First-principles data

We ran r²SCAN+rVV10 with HSE06 band edges on W substituting for vanadium in monoclinic V2O9Se2 (P21/c) (Wyckoff position 4e (0.04, 0.17, 0.43), at the chemical potential limit most favorable to the defect) and found that its charge-state +1 formation energy (EF at the VB maximum) is -1.79 eV and its charge-state 0 formation energy (EF at the VB maximum) is 0.62 eV.